Computed values

monoclinic ZrO2 in P2_1/c, Cl-H pair (Cl(O)–H(i)), charge state -1, total spin 1/2, O site with CN = 3 (avg. O–Zr 2.09 Å), point group ≈ C1 by DD-PBE0 on HSE06 geometries => net spin on all the Cl atoms 0.02 electrons, net spin on all the H atoms 0.01 electrons, net spin on all the O atoms 0.26 electrons, net spin on all the Zr atoms 0.71 electrons